{"formula": "W-Al compound WAl2", "sg": "No. 63", "case": "pressure: 3 GPa", "xc": "HSE06", "remark": "without LO-TO splitting", "highest Γ-point phonon frequency [cm^-1]": 444}
{"formula": "Pt4Pd5Au3", "sg": "Cm", "xc": "PET-OMAD-S (machine-learned potential)", "VRH shear modulus G [GPa]": 46.00, "Young's modulus (Voigt–Reuss–Hill average) [GPa]": 128.3, "highest zone-center phonon frequency of the computed cell [cm^-1]": 211.2, "formation energy referenced to the P-3m1 phases of PtPd2 and PtAu2 [meV/atom]": -26.64, "VRH Poisson's ratio": 0.395, "longitudinal sound speed in the polycrystalline material [km/s]": 3.909}
{"formula": "strontium cadmium silicide SrCdSi", "sg": "No. 194", "xc": "r²SCAN", "enthalpy of formation [eV per atom]": -0.4}
{"formula": "Nb-Mo compound Nb5Mo", "sg": "No. 65", "xc": "LDA", "DOS within ~0.2 eV of EF [states/eV per atom]": 1.188}